Computed values

Ir3W (111) (Pm-3m, No. 221), 8.9 Å slab by SOGGA -> density of states within about 0.2 eV of the Fermi level 0.633 states/eV per atom
AgSbSe3 (100) (C2/m, No. 12), 20.4 Å slab by MS1 -> density of states within about 0.2 eV of the Fermi level 0.499 states/eV per atom
Pd7Ti3 (100) (C2/m, No. 12), 13.7 Å slab by r²SCAN+SOC (remark: doubtful: the average over energy may be far from the value at the Fermi level itself, and can even change the other way) -> density of states within about 0.2 eV of the Fermi level 0.703 states/eV per atom
Ag2In (001) (Cmcm, No. 63), 9.6 Å slab by r2SCAN meta-GGA -> density of states within about 0.2 eV of the Fermi level 0.339 states/eV per atom
MoV6W5 (001) (Immm, No. 71), 19.3 Å slab by BEEF-vdW -> density of states within about 0.2 eV of the Fermi level 0.888 states/eV per atom
CeCoGe (P4/nmm) by BEEF-vdW -> density of states within about 0.2 eV of the Fermi level 1.702 states/eV per atom, spin polarisation near the Fermi level 76.03 %, largest spin moment on one atom 0.603 μB
Ga4Mg2Zn3 (Fmmm, No. 69) by GGA-PBEsol -> density of states within about 0.2 eV of the Fermi level 0.348 states/eV per atom
Ag2RhZr (100) (I4/mmm, No. 139), 3.8 Å slab by GGA-PBEsol -> density of states within about 0.2 eV of the Fermi level 0.847 states/eV per atom